{"compound": "MgY2Au", "space_group": "P4/mmm", "method": "HSE06", "D(E) averaged from about 0.2 eV below to about 0.2 eV above EF [states/eV per atom]": 0.591, "average Fermi velocity [10⁵ m/s]": 5.078}
{"compound": "Pd4AuZn5", "space_group": "P4/mmm", "method": "PET-OMat-S (machine-learned potential)", "ΔEf [eV/atom]": -0.5}
{"compound": "Na2MoF6", "space_group": "P-31m", "method": "LDA", "net magnetization [μB per atom]": 0.2}
{"compound": "copper tin antimonide CuSnSb", "space_group": "F-43m, No. 216", "method": "r²SCAN+SOC", "mean atomic volume [Å³/atom]": 23}
{"compound": "Pb3SnSe2Te2", "space_group": "Cm", "system": "(010) surface, 8.8 Å film", "method": "HISS", "computed smallest valence-to-conduction band gap at the same k-point [eV]": 1.570}
{"compound": "Ba2Mg4GaSn3", "space_group": "C222", "system": "Al substituting for Mg (site 2 of 3), 1 in 12", "method": "r2SCAN", "D(E) averaged from about 0.4 eV below to about 0.4 eV above EF [states/eV per atom]": 0.290}
{"compound": "cesium potassium bromide CsK2Br3", "space_group": "Immm, No. 71", "method": "r2SCAN", "hole effective mass (harmonic mean over directions) [m_e]": 1.547}
{"compound": "cobalt nickel silicide Co2NiSi3", "space_group": "P-3m1, No. 164", "system": "(10-10) surface, d_slab = 13.5 Å", "method": "HSE06", "remark": "doubtful: it includes the strain energy of another functional's geometry", "surface energy per unit area [J/m^2]": 1.4}
{"compound": "Pd4NiIn5 intermetallic", "space_group": "P4/mmm, No. 123", "method": "r²SCAN+rVV10", "mean atomic volume [Å³/atom]": 17}
{"compound": "titanium niobium molybdenum carbide Ti4NbMo3C4", "space_group": "R3m, No. 160", "system": "neutral niobium antisite on the molybdenum site, supercell size: 24 atoms, reference: pure elements", "method": "r2SCAN", "energy of formation [eV]": -0.6}
{"compound": "ordered PbS0.25Se0.75", "space_group": "Pmm2, No. 25", "system": "neutral interstitial copper atom, supercell size: 32 atoms, reference: pure elements", "method": "MS-B86bl", "remark": "doubtful: it includes the strain energy of another functional's geometry", "energy of formation [eV]": 1.3}
{"compound": "Fe13Co3 intermetallic", "space_group": "P4/mmm, No. 123", "method": "PET-OMat-S (machine-learned potential)", "G_VRH [GPa]": 88.38, "Hill Young's modulus EH [GPa]": 222.9, "elastic stiffness constant C11 [GPa]": 242.8, "elastic stiffness constant C12 [GPa]": 113.9, "elastic stiffness constant C13 [GPa]": 112.6, "elastic stiffness constant C33 [GPa]": 237.0}
{"compound": "TiSn3S7Se", "space_group": "R3m, No. 160", "system": "neutral vacancy on the tin sublattice, supercell size: 24 atoms, reference: pure elements", "method": "PET-OMat-S+D3(BJ) (machine-learned potential)", "energy of formation [eV]": 2.4}
{"compound": "V2WMoTe8", "space_group": "P3m1", "system": "Ta substituting for Mo, 1 in 4", "method": "rVV10", "remark": "doubtful: the moment doesn't fit the electron count, so bands are partly filled on this k-mesh", "computed HOMO-LUMO energy gap ΔEHL [eV]": 0.000}
{"compound": "HfTaNb2Ni4Si8", "space_group": "I4mm, No. 107", "method": "HSE06", "computed bandgap energy [eV]": 0.0}
{"compound": "rhombohedral double perovskite Ba2BiTaO6", "system": "gadolinium-for-tantalum substitution, 1 out of 4", "method": "PBEsol", "unit-cell parameter a [angstrom]": 6.081, "cell parameter along the c axis [angstrom]": 14.70, "mean dopant–neighbour distance over the 6 closest atoms [angstrom]": 2.197, "ΔV/V (per-atom volumes) [%]": 1.046}
{"compound": "Mg4AgCu intermetallic", "space_group": "I422, No. 97", "system": "(100) surface, d_slab = 9.7 Å", "method": "HSE06", "remark": "doubtful", "D(E) averaged from about 0.2 eV below to about 0.2 eV above EF [states/eV per atom]": 0.341}
{"compound": "Ge3Te4 (010) surface", "space_group": "C2/m, No. 12", "system": "d_slab = 9.9 Å", "method": "GAM", "remark": "doubtful: it includes the strain energy of another functional's geometry", "surface energy per unit area [J/m^2]": -0.1}
{"compound": "Ba3Al2Sn2", "space_group": "Immm", "system": "(100) surface, 6.9 Å film", "method": "PET-OMAD-S (machine-learned potential)", "surface energy per unit area [J/m^2]": 0.7}
{"compound": "YCuIn5 intermetallic", "space_group": "P4/mmm, No. 123", "system": "neutral copper antisite on the indium site (12-fold site), 28-atom host supercell", "method": "r²SCAN+SOC", "D(E) averaged from about 0.4 eV below to about 0.4 eV above EF [states/eV per atom]": 0.405}
{"compound": "LaPtPdIn intermetallic", "space_group": "P6_3mc, No. 186", "system": "(10-10) surface, d_slab = 12.0 Å", "method": "HSE06", "vacuum work function [eV]": 3.3}
{"compound": "Ti2Ni3Si4", "space_group": "P21/c", "system": "Zr substituting for Ti, 1 in 8", "method": "r2SCAN", "D(E) averaged from about 0.4 eV below to about 0.4 eV above EF [states/eV per atom]": 0.431}
{"compound": "Al4GeSiO10", "space_group": "Amm2, No. 38", "system": "neutral vacancy on the aluminum sublattice (site 1 of 2), 48-atom host supercell", "method": "PBEsol", "computed widest gap in the density of states around EF [eV]": 3.700}
{"compound": "cesium vanadium iodide CsVI3", "space_group": "P6_3/mmc, No. 194", "system": "(10-10) surface, d_slab = 20.7 Å", "method": "HSE12", "remark": "not the ground state", "maximum spin magnetic moment on a single atom [Bohr magnetons]": 2.825}
{"compound": "Au6CuInSn8", "space_group": "P-3m1", "system": "Bi substituting for Sn (site 2 of 4), 1 in 24", "method": "r2SCAN", "remark": "doubtful", "D(E) averaged from about 0.4 eV below to about 0.4 eV above EF [states/eV per atom]": 0.338}
{"compound": "monazite-type CaSeO4", "space_group": "P21/c", "system": "neutral Li interstitial, 24-atom cell", "method": "B3LYP", "computed HOMO-LUMO energy gap ΔEHL [eV]": 2.627, "total spin moment per cell [Bohr magnetons]": 1, "maximum spin magnetic moment on a single atom [Bohr magnetons]": 0.313}
{"compound": "Sc2Mo2Cr7Co intermetallic", "space_group": "P2_1, No. 4", "system": "intermediate defect pair", "method": "r2SCAN", "shortest Co···Co pair distance d_min [angstrom]": 4.187}
{"compound": "LaYNi7 intermetallic", "space_group": "R3m, No. 160", "method": "r2SCAN", "D(E) averaged from about 0.4 eV below to about 0.4 eV above EF [states/eV per atom]": 0.834, "spin polarisation of the electronic states near the Fermi level [%]": -34.86, "maximum spin magnetic moment on a single atom [Bohr magnetons]": 0.473, "enthalpy of mixing ΔH_mix from the R-3m end members Y2Ni7 and La2Ni7 [meV per atom]": 10.28}
{"compound": "Cd8TeSe4S3", "space_group": "Cm, No. 8", "method": "PBEsol", "mean atomic volume [Å³/atom]": 28}
{"compound": "scandium indium gallium nitride Sc2InGa2N5", "space_group": "C2/m, No. 12", "system": "(010) surface, d_slab = 9.0 Å", "method": "PBEsol", "CBM depth below vacuum [eV]": 2.7}
{"compound": "palladium nickel boride PdNi3B2", "space_group": "Fmm2, No. 42", "system": "neutral palladium antisite on the nickel site (site 2 of 2), 36-atom host supercell", "method": "r²SCAN-L", "D(E) averaged from about 0.4 eV below to about 0.4 eV above EF [states/eV per atom]": 0.579}
{"compound": "SrCuZn2Ga intermetallic", "space_group": "Imm2, No. 44", "method": "PET-MAD-S 1.6 (machine-learned potential)", "minimum optical phonon frequency ω_min at the Γ point (imaginary modes negative) [cm-1]": 77.03}